DFT results

borophosphosilicate glass with three B and two P to 14 Si (modelled as Si28B6P4O75), reaction B-O + HCl → B-Cl + H-O of one molecule with one B-O bond, at one 1.37 Å bond picked for a low transition state, with the attacked B bonded to 3 O, and the leaving O to 1 B and 1 Si at an angle of 127° to the bond / transition-state theory on r2SCAN+rVV10 (remark: not checked against measurements; the glass is a bond-switching model; the attacked bond doesn't fully break; no tunnelling or back reaction) / log₁₀(k0/s⁻¹) at 25 °C, with the zero-point term absorbed into the prefactor k0 13.4 / log10(k/s⁻¹) at 400 °C, with the molecule already next to the bond 5.8 / reaction rate per bond at 400 °C in equilibrium with a gas reservoir at 1 bar (log10 of the value in s⁻¹) 0.1 / log₁₀(k0/s⁻¹) at 400 °C, with the zero-point term absorbed into the prefactor k0 12.9 / log10(k/s⁻¹) at 900 °C, with the molecule already next to the bond 8.7 / reaction rate per bond at 900 °C in equilibrium with a gas reservoir at 1 bar (log10 of the value in s⁻¹) 2.6
organosilicate glass (SiCOH) with two methyl groups to three Si (modelled as Si27C18O45H54), reaction Si-O + H2S → Si-SH + H-O of one molecule with one Si-O bond, at one 1.63 Å bond picked for a low transition state, with the attacked Si bonded to 4 O, and the leaving O to 2 Si at an angle of 126° to the bond / transition-state theory on r2SCAN+rVV10 (remark: not checked against measurements; the glass is a bond-switching model; no tunnelling or back reaction) / log₁₀(k0/s⁻¹) at 25 °C, with the zero-point term absorbed into the prefactor k0 12.8 / log10(k/s⁻¹) at 400 °C, with the molecule already next to the bond -1.1 / reaction rate per bond at 400 °C in equilibrium with a gas reservoir at 1 bar (log10 of the value in s⁻¹) -5.6 / log₁₀(k0/s⁻¹) at 400 °C, with the zero-point term absorbed into the prefactor k0 12.1 / log10(k/s⁻¹) at 900 °C, with the molecule already next to the bond 4.3 / reaction rate per bond at 900 °C in equilibrium with a gas reservoir at 1 bar (log10 of the value in s⁻¹) -0.9
Si44O66 model of amorphous SiOₓ with x = 1.5, reaction Si-Si + HF → Si-F + H-Si of one molecule with one Si-Si bond, cleaving one typical 2.33 Å bond, attacked Si center with 1 O and 3 Si ligands, leaving Si with 3 O and 1 Si, angles to the bond at the leaving atom 105°, 110° and 115° / transition-state theory on r2SCAN+rVV10 (remark: not checked against measurements; the glass is a bond-switching model; other bonds change too; no tunnelling or back reaction) / log₁₀(k0/s⁻¹) at 25 °C, with the zero-point term absorbed into the prefactor k0 14.7 / log10(k/s⁻¹) at 400 °C, with the molecule already next to the bond 5.3 / reaction rate per bond at 400 °C in equilibrium with a gas reservoir at 1 bar (log10 of the value in s⁻¹) -2.5 / log₁₀(k0/s⁻¹) at 400 °C, with the zero-point term absorbed into the prefactor k0 13.9 / log10(k/s⁻¹) at 900 °C, with the molecule already next to the bond 8.8 / reaction rate per bond at 900 °C in equilibrium with a gas reservoir at 1 bar (log10 of the value in s⁻¹) 1.0
organosilica glass (SiCOH) with equimolar CH3 and Si (model composition Si22C22O33H66), reaction Si-O + H2O → Si-OH + H-O of one molecule with one Si-O bond, single reaction site chosen for low ETS and low E_product, 1.65 Å bond, first shell of attacked Si: 3 O and 1 C, of leaving O: 2 Si, θ(Si–O–Si) = 128° / transition-state theory on r2SCAN+rVV10 (remark: not checked against measurements; the glass is a bond-switching model; no tunnelling or back reaction) / log₁₀(k0/s⁻¹) at 25 °C, with the zero-point term absorbed into the prefactor k0 13.3 / log10(k/s⁻¹) at 400 °C, with the molecule already next to the bond 1.4 / reaction rate per bond at 400 °C in equilibrium with a gas reservoir at 1 bar (log10 of the value in s⁻¹) -2.6 / log₁₀(k0/s⁻¹) at 400 °C, with the zero-point term absorbed into the prefactor k0 12.2 / log10(k/s⁻¹) at 900 °C, with the molecule already next to the bond 5.7 / reaction rate per bond at 900 °C in equilibrium with a gas reservoir at 1 bar (log10 of the value in s⁻¹) 0.7
a-SiCN:H with 39 at.% H (modeled as Si36N22C28H54), reaction Si-H + NH3 → Si-NH2 + H2 of one molecule with one Si-H bond, scissile bond 1.5 Å, one site picked for a low-lying TS, Si reaction center bound to 2 H, 1 N and 1 C, departing H bound to 1 Si / transition-state theory on r2SCAN+rVV10 (remark: not checked against measurements; the glass is a bond-switching model; the highest of 2 saddles; no tunnelling or back reaction) / log₁₀(k0/s⁻¹) at 900 °C, with the zero-point term absorbed into the prefactor k0 10.3
Si4O5N2 in the amorphous state, reaction Si-O + NH3 → Si-NH2 + H-O of one molecule with one Si-O bond, scission of a representative 1.62 Å bond, with 3 O and 1 N around the attacked silicon and 2 Si subtending 124° at the leaving oxygen / transition-state theory on r2SCAN+rVV10 (remark: not checked against measurements; a learned potential made the glass; the attacked bond doesn't fully break; no tunnelling or back reaction) / log₁₀(k0/s⁻¹) at 25 °C, with the zero-point term absorbed into the prefactor k0 11.5 / log10(k/s⁻¹) at 400 °C, with the molecule already next to the bond -7.4 / reaction rate per bond at 400 °C in equilibrium with a gas reservoir at 1 bar (log10 of the value in s⁻¹) -12.7 / log₁₀(k0/s⁻¹) at 400 °C, with the zero-point term absorbed into the prefactor k0 11.4 / log10(k/s⁻¹) at 900 °C, with the molecule already next to the bond 0.6 / reaction rate per bond at 900 °C in equilibrium with a gas reservoir at 1 bar (log10 of the value in s⁻¹) -5.2
hydrogenated amorphous SiC with 42 atomic percent hydrogen (simulated as Si40C44H60), reaction Si-H + HF → Si-F + H2 of one molecule with one Si-H bond, one site selected for low final-state energy, d(Si–H) = 1.5 Å, attacked Si with 1 H and 3 C neighbors, leaving H with 1 Si / transition-state theory on r2SCAN+rVV10 (remark: not checked against measurements; the glass is a bond-switching model; no tunnelling or back reaction) / log₁₀(k0/s⁻¹) at 25 °C, with the zero-point term absorbed into the prefactor k0 13.4 / log10(k/s⁻¹) at 400 °C, with the molecule already next to the bond 1.6 / reaction rate per bond at 400 °C in equilibrium with a gas reservoir at 1 bar (log10 of the value in s⁻¹) -1.6 / log₁₀(k0/s⁻¹) at 400 °C, with the zero-point term absorbed into the prefactor k0 12.7 / log10(k/s⁻¹) at 900 °C, with the molecule already next to the bond 6.1 / reaction rate per bond at 900 °C in equilibrium with a gas reservoir at 1 bar (log10 of the value in s⁻¹) 1.7
a-SiCN:H with 21 at.% H (modeled as Si46N32C26H28), reaction Si-C + HF → Si-F + H-C of one molecule with one Si-C bond, at a representative 1.88 Å Si–C bond, with the attacked Si coordinated by 4 C, and the leaving C by 1 H and 3 Si at 92°, 113° and 137° to that bond / transition-state theory on r2SCAN+rVV10 (remark: not checked against measurements; the glass is a bond-switching model; the highest of 2 saddles; no tunnelling or back reaction) / log₁₀(k0/s⁻¹) at 25 °C, with the zero-point term absorbed into the prefactor k0 13.3 / log₁₀(k0/s⁻¹) at 400 °C, with the zero-point term absorbed into the prefactor k0 12.8 / log₁₀(k0/s⁻¹) at 900 °C, with the zero-point term absorbed into the prefactor k0 12.6
SiOCN (amorphous, 11 at% H, model formula Si40O40N18C10H14), reaction Si-N + HCl → Si-Cl + H-N of one molecule with one Si-N bond, a single 1.81 Å bond taken as typical, Si under attack has 2 Si–O and 2 Si–N bonds, leaving N bridges 3 Si with angles of 106° and 127° to the attacked bond / transition-state theory on r2SCAN+rVV10 (remark: not checked against measurements; the glass is a bond-switching model; rough, as the saddle's unstable mode wasn't resolved; no tunnelling or back reaction) / log₁₀(k0/s⁻¹) at 25 °C, with the zero-point term absorbed into the prefactor k0 11.4 / log10(k/s⁻¹) at 400 °C, with the molecule already next to the bond 0.6 / reaction rate per bond at 400 °C in equilibrium with a gas reservoir at 1 bar (log10 of the value in s⁻¹) -6.5 / log₁₀(k0/s⁻¹) at 400 °C, with the zero-point term absorbed into the prefactor k0 11.8 / log10(k/s⁻¹) at 900 °C, with the molecule already next to the bond 5.5 / reaction rate per bond at 900 °C in equilibrium with a gas reservoir at 1 bar (log10 of the value in s⁻¹) -1.6
amorphous Si2N2O, reaction Si-O + H2O → Si-OH + H-O of one molecule with one Si-O bond, at one 1.61 Å bond picked as typical, with the attacked Si bonded to 3 O and 1 N, and the leaving O to 2 Si at an angle of 122° to the bond / transition-state theory on r2SCAN+rVV10 (remark: not checked against measurements; a learned potential made the glass; the attacked bond doesn't fully break; no tunnelling or back reaction) / log₁₀(k0/s⁻¹) at 25 °C, with the zero-point term absorbed into the prefactor k0 14.0 / log10(k/s⁻¹) at 400 °C, with the molecule already next to the bond -5.9 / reaction rate per bond at 400 °C in equilibrium with a gas reservoir at 1 bar (log10 of the value in s⁻¹) -13.0 / log₁₀(k0/s⁻¹) at 400 °C, with the zero-point term absorbed into the prefactor k0 13.2 / log10(k/s⁻¹) at 900 °C, with the molecule already next to the bond 2.0 / reaction rate per bond at 900 °C in equilibrium with a gas reservoir at 1 bar (log10 of the value in s⁻¹) -5.3
Na2Si2O5 in the amorphous state, reaction Si-O + H2O → Si-OH + H-O of one molecule with one Si-O bond, for cleavage of one typical 1.58 Å bond between the Si under attack (bound to 4 O) and the departing O (bound to 1 Si and 3 Na, at 92°, 108° and 132° to that bond) / transition-state theory on r2SCAN+rVV10 (remark: not checked against measurements; a learned potential made the glass; other bonds change too; includes the molecule's move from another atom, where it may react more easily; the attacked bond doesn't fully break; no tunnelling or back reaction) / log₁₀(k0/s⁻¹) at 25 °C, with the zero-point term absorbed into the prefactor k0 13.7 / log₁₀(k0/s⁻¹) at 400 °C, with the zero-point term absorbed into the prefactor k0 13.2 / log₁₀(k0/s⁻¹) at 900 °C, with the zero-point term absorbed into the prefactor k0 13.0
densified SiO2 glass, reaction Si-O + HF → Si-F + H-O of one molecule with one Si-O bond, one scissile bond of 1.65 Å selected for a low-lying transition state, with 4 O around the target Si and 2 Si around the leaving O, whose other bond is at 123° to it / transition-state theory on r2SCAN+rVV10 (remark: not checked against measurements; the glass is a bond-switching model; no tunnelling or back reaction) / log₁₀(k0/s⁻¹) at 25 °C, with the zero-point term absorbed into the prefactor k0 13.6 / log10(k/s⁻¹) at 400 °C, with the molecule already next to the bond 8.6 / reaction rate per bond at 400 °C in equilibrium with a gas reservoir at 1 bar (log10 of the value in s⁻¹) 3.9 / log₁₀(k0/s⁻¹) at 400 °C, with the zero-point term absorbed into the prefactor k0 13.0 / log10(k/s⁻¹) at 900 °C, with the molecule already next to the bond 10.3 / reaction rate per bond at 900 °C in equilibrium with a gas reservoir at 1 bar (log10 of the value in s⁻¹) 4.8
amorphous SiOₓ with x = 1.75 (modelled as Si40O70), reaction Si-O + NH3 → Si-NH2 + H-O of one molecule with one Si-O bond, at one 1.63 Å bond picked as typical, with the attacked Si bonded to 3 O and 1 Si, and the leaving O to 2 Si at an angle of 144° to the bond / transition-state theory on r2SCAN+rVV10 (remark: not checked against measurements; the glass is a bond-switching model; no tunnelling or back reaction) / log₁₀(k0/s⁻¹) at 25 °C, with the zero-point term absorbed into the prefactor k0 11.9 / log10(k/s⁻¹) at 400 °C, with the molecule already next to the bond -8.3 / reaction rate per bond at 400 °C in equilibrium with a gas reservoir at 1 bar (log10 of the value in s⁻¹) -10.8 / log₁₀(k0/s⁻¹) at 400 °C, with the zero-point term absorbed into the prefactor k0 11.3 / log10(k/s⁻¹) at 900 °C, with the molecule already next to the bond -0.2 / reaction rate per bond at 900 °C in equilibrium with a gas reservoir at 1 bar (log10 of the value in s⁻¹) -3.9
Si36F8O68 model of FSG (SiOF) containing 7 atom % F, reaction Si-F + HF → Si-F + HF of one molecule with one Si-F bond, single representative bond, r = 1.58 Å, attacked Si: r(Si-F) = 1.58 Å, r(Si-O) = 1.60/1.61/1.61 Å, leaving F: bound to 1 Si / transition-state theory on r2SCAN+rVV10 (remark: not checked against measurements; the glass is a bond-switching model; no tunnelling or back reaction) / log₁₀(k0/s⁻¹) at 900 °C, with the zero-point term absorbed into the prefactor k0 11.8
amorphous Al2O3, reaction Al-O + H2S → Al-SH + H-O of one molecule with one Al-O bond, at one 1.88 Å bond picked for a low transition state and for a low product, with the attacked Al bonded to 5 O, and the leaving O to 3 Al at angles of 94° and 131° to the bond / transition-state theory on r2SCAN+rVV10 (remark: not checked against measurements; a learned potential made the glass; other bonds change too; the attacked bond doesn't fully break; a higher saddle may lie on the way; no tunnelling or back reaction) / log₁₀(k0/s⁻¹) at 25 °C, with the zero-point term absorbed into the prefactor k0 14.4 / log₁₀(k0/s⁻¹) at 400 °C, with the zero-point term absorbed into the prefactor k0 13.6 / log₁₀(k0/s⁻¹) at 900 °C, with the zero-point term absorbed into the prefactor k0 13.3
Si3N4 in the amorphous state, reaction Si-N + H2 → Si-H + H-N of one molecule with one Si-N bond, attack on Si bonded to 4 N, cleaving one typical 1.75 Å bond to N that links 3 Si, at 113° and 123° to that bond / transition-state theory on r2SCAN+rVV10 (remark: not checked against measurements; a learned potential made the glass; the attacked bond doesn't fully break; no tunnelling or back reaction) / log₁₀(k0/s⁻¹) at 900 °C, with the zero-point term absorbed into the prefactor k0 12.8
non-crystalline SiO2 with 1 mol of OH per 6 mol of Si (simulation cell Si36O75H6), reaction Si-OH + H2O → Si-OH + H2O of one molecule with one Si-OH bond, local geometry of one 1.62 Å bond selected for an energetically low transition state: target Si linked to 4 O, outgoing O to 1 H and 1 Si at 114° relative to the reacting bond / transition-state theory on r2SCAN+rVV10 (remark: not checked against measurements; the glass is a bond-switching model; the highest of 2 saddles; no tunnelling or back reaction) / log₁₀(k0/s⁻¹) at 25 °C, with the zero-point term absorbed into the prefactor k0 13.7 / log10(k/s⁻¹) at 400 °C, with the molecule already next to the bond 1.7 / reaction rate per bond at 400 °C in equilibrium with a gas reservoir at 1 bar (log10 of the value in s⁻¹) -0.1 / log₁₀(k0/s⁻¹) at 400 °C, with the zero-point term absorbed into the prefactor k0 12.7 / log10(k/s⁻¹) at 900 °C, with the molecule already next to the bond 6.1 / reaction rate per bond at 900 °C in equilibrium with a gas reservoir at 1 bar (log10 of the value in s⁻¹) 2.0
phosphosilicate glass with one P to eight Si (modelled as Si32P4O74), reaction P-O + HCl → P-Cl + H-O of one molecule with one P-O bond, at one 1.56 Å bond picked as typical, with the attacked P bonded to 4 O, and the leaving O to 1 P and 1 Si at an angle of 144° to the bond / transition-state theory on r2SCAN+rVV10 (remark: not checked against measurements; the glass is a bond-switching model; other bonds change too; the highest of 2 saddles; rough, as the saddle's unstable mode wasn't resolved; a higher saddle may lie on the way; no tunnelling or back reaction) / log₁₀(k0/s⁻¹) at 25 °C, with the zero-point term absorbed into the prefactor k0 10.5 / log10(k/s⁻¹) at 400 °C, with the molecule already next to the bond -9.3 / reaction rate per bond at 400 °C in equilibrium with a gas reservoir at 1 bar (log10 of the value in s⁻¹) -13.1 / log₁₀(k0/s⁻¹) at 400 °C, with the zero-point term absorbed into the prefactor k0 11.1 / log10(k/s⁻¹) at 900 °C, with the molecule already next to the bond -0.4 / reaction rate per bond at 900 °C in equilibrium with a gas reservoir at 1 bar (log10 of the value in s⁻¹) -5.5
organosilicate glass (SiCOH) with CH3/Si = 1/3 (Si30C10O55H30 model), reaction Si-O + HCl → Si-Cl + H-O of one molecule with one Si-O bond, attack on Si bonded to 4 O, cleaving one typical 1.62 Å bond to O that bridges 2 Si at 132° / transition-state theory on r2SCAN+rVV10 (remark: not checked against measurements; the glass is a bond-switching model; the highest of 2 saddles; no tunnelling or back reaction) / log₁₀(k0/s⁻¹) at 25 °C, with the zero-point term absorbed into the prefactor k0 11.2 / log10(k/s⁻¹) at 400 °C, with the molecule already next to the bond -1.7 / reaction rate per bond at 400 °C in equilibrium with a gas reservoir at 1 bar (log10 of the value in s⁻¹) -6.1 / log₁₀(k0/s⁻¹) at 400 °C, with the zero-point term absorbed into the prefactor k0 11.7 / log10(k/s⁻¹) at 900 °C, with the molecule already next to the bond 4.2 / reaction rate per bond at 900 °C in equilibrium with a gas reservoir at 1 bar (log10 of the value in s⁻¹) -1.0
HfO2 in the amorphous state, reaction Hf-O + NH3 → Hf-NH2 + H-O of one molecule with one Hf-O bond, attack on Hf bonded to 6 O, cleaving one typical 2.04 Å bond to O that links 3 Hf, at 103° and 140° to that bond / transition-state theory on r2SCAN+rVV10 (remark: not checked against measurements; a learned potential made the glass; other bonds change too; includes the molecule's move from another atom, where it may react more easily; the attacked bond doesn't fully break; no tunnelling or back reaction) / log₁₀(k0/s⁻¹) at 25 °C, with the zero-point term absorbed into the prefactor k0 14.5 / log₁₀(k0/s⁻¹) at 400 °C, with the zero-point term absorbed into the prefactor k0 13.6 / log₁₀(k0/s⁻¹) at 900 °C, with the zero-point term absorbed into the prefactor k0 13.3
Al3O3N in the amorphous state, reaction Al-N + H2O → Al-OH + H-N of one molecule with one Al-N bond, cleavage of one 1.87 Å bond chosen for a low-lying transition state, between an attacked Al bonded to 2 O and 2 N and a leaving N bonded to 4 Al at 82°, 110° and 156° to the cleaved bond / transition-state theory on r2SCAN+rVV10 (remark: not checked against measurements; a learned potential made the glass; other bonds change too; no tunnelling or back reaction) / log₁₀(k0/s⁻¹) at 25 °C, with the zero-point term absorbed into the prefactor k0 14.9 / log₁₀(k0/s⁻¹) at 400 °C, with the zero-point term absorbed into the prefactor k0 13.9 / log₁₀(k0/s⁻¹) at 900 °C, with the zero-point term absorbed into the prefactor k0 13.6
SiBCN (amorphous, 8 at% H, model formula Si28B24N54C8H10), reaction Si-N + NH3 → Si-NH2 + H-N of one molecule with one Si-N bond, cleavage of one 1.71 Å bond selected for a low-lying TS, attacked Si coordinated to 2 N and 1 C, departing N to 3 Si at 112° and 114° relative to the cleaved bond / transition-state theory on r2SCAN+rVV10 (remark: not checked against measurements; the glass is a bond-switching model; the attacked bond doesn't fully break; no tunnelling or back reaction) / log₁₀(k0/s⁻¹) at 25 °C, with the zero-point term absorbed into the prefactor k0 15.2 / log₁₀(k0/s⁻¹) at 400 °C, with the zero-point term absorbed into the prefactor k0 14.2 / log₁₀(k0/s⁻¹) at 900 °C, with the zero-point term absorbed into the prefactor k0 13.9
borosilicate glass with an atomic ratio B:Si = 4:15 (modeled as Si30B8O72), reaction B-O + H2O → B-OH + H-O of one molecule with one B-O bond, single site picked for low TS energy, d(B–O) = 1.36 Å, attacked B coordination 3 O, leaving O coordination 1 B + 1 Si, ∠B–O–Si = 141° / transition-state theory on r2SCAN+rVV10 (remark: not checked against measurements; the glass is a bond-switching model; no tunnelling or back reaction) / log₁₀(k0/s⁻¹) at 900 °C, with the zero-point term absorbed into the prefactor k0 13.3
TiO2 in the amorphous state, reaction Ti-O + H2 → Ti-H + H-O of one molecule with one Ti-O bond, attack on Ti bonded to 6 O, cleaving one typical 1.92 Å bond to O that links 3 Ti, at 102° and 160° to that bond / transition-state theory on r2SCAN+rVV10 (remark: not checked against measurements; a learned potential made the glass; reducing the cations instead may be far more favourable; the attacked bond doesn't fully break; no tunnelling or back reaction) / log₁₀(k0/s⁻¹) at 25 °C, with the zero-point term absorbed into the prefactor k0 12.5 / log₁₀(k0/s⁻¹) at 400 °C, with the zero-point term absorbed into the prefactor k0 12.3 / log₁₀(k0/s⁻¹) at 900 °C, with the zero-point term absorbed into the prefactor k0 12.1